Calculated properties

r2SCAN+D3(BJ) run on monoclinic arsenic sulfoiodide (P2₁/m, #11) finished: volume per atom = 29 Å³/atom
r²SCAN run on tetragonal Ti₂PdNi₃Al₂ (P-4m2, #115) finished: lowest ω_opt(Γ) (< 0 if imaginary) = 65.45 cm⁻¹
HSE run on orthorhombic Pd₂B (Pnnm, #58) finished: theoretical VBM–CBM gap = 0.0 eV
r²SCAN run on Ti3TaSi2 (Cmmm) finished: average DOS within approximately ±0.2 eV of the Fermi level = 0.739 states/eV per atom, ħω_p (directional average) = 3.447 eV, direction-averaged ρλ = 13.44 10⁻¹⁶ Ω m²
r²SCAN run on tetragonal IrCu₈ (I4/mmm, #139) finished: volume per atom = 12 Å³/atom
GGA-PBEsol run on hcp palladium finished: average DOS within approximately ±0.2 eV of the Fermi level = 2.385 states/eV per atom, isotropic shear modulus μ (Hill approximation) = 45.16 GPa, Hill-averaged Young's modulus = 126.2 GPa, c11 = 281.3 GPa, c12 = 192.2 GPa, c13 = 148.2 GPa; vs measured: Pd (Fm-3m): shear modulus = 43 GPa (polycrystal), Young's modulus = 112 GPa
PBEsol+SOC run on hexagonal BaPtZn (P6₃/mmc, #194) (remark: doubtful) finished: average DOS within approximately ±0.2 eV of the Fermi level = 0.498 states/eV per atom
SevenNet-0 (machine-learned potential) run on tetragonal ZnCo₂In (P4/mmm, #123) (remark: doubtful: it relaxed to a cell whose proportions differ from the given one's by over 8%) finished: ΔE_f = 0.1 eV per atom
r²SCAN run on monoclinic BaSrC₂O₆ (Pm, #6) finished: ΔE_f = -2.5 eV per atom
GGA-PBEsol run on hexagonal Ru₅Cu (P-62m, #189) finished: average DOS within approximately ±0.2 eV of the Fermi level = 0.851 states/eV per atom, isotropic shear modulus μ (Hill approximation) = 144.9 GPa, Hill-averaged Young's modulus = 376.9 GPa, c11 = 535.4 GPa, c12 = 216.8 GPa, c13 = 188.3 GPa
GGA-PBEsol run on Zr3IrGa5 (P-62m) finished: c33 = 228.6 GPa, c44 = 108.2 GPa, Poisson's ratio (Hill) = 0.271, speed of sound (longitudinal, polycrystalline) = 5.228 km s⁻¹, transverse sound velocity v_t of the polycrystalline aggregate = 2.929 km s⁻¹, elastic-constant Debye temperature T_D = 377.6 K
PET-OMAD-S (machine-learned potential) run on tetragonal Ta₂Au₂In (I4/mmm, #139) finished: volume per atom = 18 Å³/atom
HSE run on trigonal CaInAlGe₂ (P3m1, #156) finished: average DOS within approximately ±0.2 eV of the Fermi level = 0.064 states/eV per atom, isotropic shear modulus μ (Hill approximation) = 32.72 GPa, Hill-averaged Young's modulus = 81.63 GPa, c11 = 112.1 GPa, c12 = 35.77 GPa, c13 = 28.09 GPa
SCAN+rVV10 run on hexagonal LaHI₂ (P6₃/mmc, #194) (remark: doubtful: it includes the strain energy of another functional's geometry) finished: ΔE_f = -1.7 eV per atom
r²SCAN run on tetragonal Mg₂Pb₂SeTe₃ (P-4m2, #115) finished: reciprocal of the direction-averaged inverse hole effective mass = 0.972 m_e
r²SCAN run on Al2AsSb (P-4m2) finished: volume per atom = 26 Å³/atom
GGA-PBEsol run on hexagonal delafossite ScCuO₂, shear strain of +3.38% between the [0001] and [11-20] directions (remark: without LO-TO splitting) finished: ω_max(Γ) = 739 cm⁻¹
r²SCAN run on tetragonal Ir₂Co₄AlGa₅ (I4/mmm, #139) finished: theoretical VBM–CBM gap = 0.0 eV
GGA-PBEsol run on rhombohedral Nb₂Ta₃V (R-3m, #166) finished: ΔE_f = 0.1 eV per atom
r²SCAN run on cubic YZrLi₂ (Fm-3m, #225) finished: volume per atom = 22 Å³/atom
GGA-PBEsol run on trigonal Li₃CeBi₂ (P-3m1, #164), (10-10) biaxial strain, ε_∥ = +1.5%, ε_⊥ = 0 finished: lowest ω_opt(Γ) (< 0 if imaginary) = 62.43 cm⁻¹
r2SCAN+SOC run on monoclinic CaBiS₃ (C2/m, #12) finished: volume per atom = 27 Å³/atom
N12 run on Al4P2AsSb (Amm2), -0.75% biaxial strain in the (001) plane finished: theoretical lowest direct band-gap energy E_dir = 0.677 eV
MACE-MPA-0 (machine-learned potential) run on rhombohedral Cd₂HgZn₂S₅ (R3m, #160) (remark: without LO-TO splitting) finished: ω_max(Γ) = 304 cm⁻¹
r²SCAN run on cubic Ca₆ZrSe₈ (Fm-3m, #225), (111)-plane biaxial strain: +1.2% finished: volume per atom = 28 Å³/atom
r2SCAN+D3(BJ) run on 4H-tin disulfide (P6₃mc, #186), external pressure of 4.5 GPa finished: volume per atom = 21 Å³/atom
GGA-PBEsol run on VRuIrPt (Pmmm), on the lattice of VFeIrPt finished: lowest ω_opt(Γ) (< 0 if imaginary) = 92.73 cm⁻¹
HSE run on orthorhombic W₃Ta₄Mo₅ (Imm2, #44) finished: ΔE_f = -0.1 eV per atom
r²SCAN run on tetragonal CaFe₂Al₃ (P4/mmm, #123), shear strain of +2.25% between the [110] and [001] directions finished: theoretical VBM–CBM gap = 0.0 eV
GGA-PBEsol run on tetragonal La₃LuNa₄O₄ (I4mm, #107) (remark: without LO-TO splitting) finished: ω_max(Γ) = 520 cm⁻¹
r²SCAN run on tetragonal SrMgPdGe₂ (I-4m2, #119) finished: lattice parameter a = 4.314 Å, lattice constant c = 11.17 Å, ρ = 5.808 g/cm3, mean distance to the closest neighbouring atom = 2.722 Å
r²SCAN run on tetragonal ZrNi₆Al (P4/mmm, #123), (110)-plane biaxial strain: +3% (remark: without LO-TO splitting) finished: ω_max(Γ) = 314 cm⁻¹